Computed values

| compound | symmetry | method | result |
|---|---|---|---|
| Ac2CaP2 | #129 | r2SCAN | computed E_gap 0.00 eV |
| GaAsO3 | #62 | HSE06 | computed E_gap 3.69 eV |
| Rb3Y4Sb3S12 | P-1 | r2SCAN+rVV10 | mean atomic volume 27.2 Å³ per atom |
| SnO2 | I4/m | r2SCAN+rVV10 | net spin moment 0.00 μB per atom |